Calculated properties

* alpha-V2O5 (Pmmn), Mn substituting for V, 1 in 8: PBEsol (remark: doubtful: the result may have an error that comes from the set-up or the analysis) largest spin moment on one atom 1.351 μB
* Ba5Ge2Bi (I4/mcm), neutral Ge vacancy, 32-atom cell: r2SCAN largest shift of a host atom 0.239 Å
* VPtSe4, point defect W_V in a sheet, 1/6 substitution: r2SCAN substitution energy 1.8 eV
* monoclinic YNi11Si (C2/m), neutral point defect Si_Ni (next to 8 Ni and 2 Si), 26-site supercell, all Δμ = 0 relative to the elemental phases: r2SCAN (remark: doubtful) defect formation energy -0.9 eV
* monoclinic In3P2As(100) surface (C2), 6.3 Å thick film: PBEsol+D3 ionization energy 5.1 eV
* tetragonal W4GeSi7 (P4mm): r2SCAN lattice constant a 4.563 Å, lattice constant c 7.850 Å
* WRh3 (Pmmn), (001) surface, 14.2 Å film: HSEsol density of states within about 0.2 eV of the Fermi level 0.706 states/eV per atom
* tetragonal KAuTe2(100) surface (P4/mbm), 8.0 Å thick film: PET-OMAD-S (machine-learned potential) surface energy 0.1 J/m2
* tetragonal Ti4MoWCr6 (I4/mmm): BEEF-vdW density of states within about 0.4 eV of the Fermi level 1.397 states/eV per atom, energy of mixing from Ti2WCr3 and Ti2MoCr3 in the P4/mmm structure 4.973 meV/atom
* hexagonal SrPtGa (P63/mmc), point defect Hg_Ga, 1/8 substitution: PBEsol density of states within about 0.4 eV of the Fermi level 0.539 states/eV per atom
* tetragonal TiPd2Zn (I4/mmm), vanadium atom occupying a titanium lattice site, 1/8 substitution: HSE06 net spin moment of the cell 2.038 μB, largest spin moment on one atom 2.340 μB
* InSnSe3, sheet: HISS ionization energy 6.5 eV
* rock-salt titanium nitride: vdW-DF3-opt2 density of states within about 0.4 eV of the Fermi level 0.420 states/eV per atom
* monoclinic Zn5Cd3S2Se4Te2 (Cm): MACE-MPA-0 (machine-learned potential) transverse speed of sound in a polycrystal 1.922 km/s, elastic Debye temperature 214.7 K
* Hf5C4N (C2/m), neutral O interstitial, 30-atom cell: r2SCAN+D3(BJ)-ATM density of states within about 0.4 eV of the Fermi level 0.147 states/eV per atom
* hexagonal TiZn3 (P63/mmc): vdW-DF-C09 density of states within about 0.2 eV of the Fermi level 0.479 states/eV per atom
* Cd5Hg2Te7 (Cm), Se substituting for Te (site 3 of 7), 1 in 21: r2SCAN lattice constant a 8.016 Å, lattice constant b 4.628 Å, lattice constant c 26.55 Å, mean distance from the doped site to its 4 nearest neighbours 2.700 Å, change in volume per atom -0.887 %
* tetragonal Mn2Ni4Au2N (I4/mmm): PBEsol+SOC (remark: not the ground state) net moment 0.9 μB/atom
* hexagonal Sc2HfB6 (P6/mmm): rMS-RPBEl density of states within about 0.4 eV of the Fermi level 0.235 states/eV per atom
* monoclinic Fe5Ni(010) surface (C2/m), 3.6 Å thick film: MACE-MPA-0 (machine-learned potential) (remark: not the ground state) surface energy 2.2 J/m2
* orthorhombic WMoRh2Co4 (Amm2): r2SCAN density of states within about 0.4 eV of the Fermi level 0.636 states/eV per atom, spin polarisation near the Fermi level -4.20 %, largest spin moment on one atom 1.269 μB
* Ca2Ir2In, (100)-oriented film, thickness ≈ 10 Å, indices referred to the ordered cell, Sr substituted for the outermost Ca: LDA theoretical band gap 0.0 eV
* monoclinic Nb2Ti3C5 (C2/m): SevenNet-l3i5 (machine-learned potential) energy of formation -0.8 eV/atom
* L12 MnNi3 (Pm-3m), vanadium atom occupying a manganese lattice site, 1/8 substitution: PBEsol density of states within about 0.4 eV of the Fermi level 1.050 states/eV per atom, spin polarisation near the Fermi level 16.02 %, largest spin moment on one atom 3.160 μB
* Ag2AuGaF6 (C2/m), (010) surface, 8.5 Å film: PBEsol electron affinity 5.1 eV
* Sn3Ge11Si2 (P3m1), neutral Ge vacancy (site 6 of 11), 48-atom cell: r2SCAN mean outward shift of the defect site's first shell of neighbours -0.516 Å, largest shift of a host atom 2.106 Å
* orthorhombic Zr2O (Pnnm): HSE06 density of states within about 0.4 eV of the Fermi level 0.313 states/eV per atom, shear modulus (Hill average) 110.2 GPa, Young's modulus (Hill average) 272.5 GPa, Poisson's ratio (Hill average) 0.236, longitudinal speed of sound in a polycrystal 6.758 km/s, transverse speed of sound in a polycrystal 3.971 km/s
* rhombohedral Ga2Al3N4P (R3m), point defect C_N (site 3 of 4), 1/12 substitution: r2SCAN lattice constant a 3.236 Å, lattice constant c 41.23 Å, mean distance from the doped site to its 4 nearest neighbours 1.937 Å, change in volume per atom 0.360 %
* trigonal Ag5Cu(11-20) surface (P-3m1), 8.5 Å thick film: optPBE-vdW (remark: doubtful) work function 4.5 eV
* VMn2Co (Fm-3m), (110) surface, 8.0 Å film: MS-PBEl (remark: doubtful) density of states within about 0.2 eV of the Fermi level 0.483 states/eV per atom, spin polarisation near the Fermi level -5.84 %, largest spin moment on one atom 3.406 μB
* tetragonal Ag2ZnAsS4 (I-4), neutral point defect Ag_As, 32-site supercell, all Δμ = 0 relative to the elemental phases: PBEsol defect formation energy 0.4 eV
* ThSi2-type yttrium disilicide (I41/amd): rev-vdW-DF2 density of states within about 0.4 eV of the Fermi level 0.407 states/eV per atom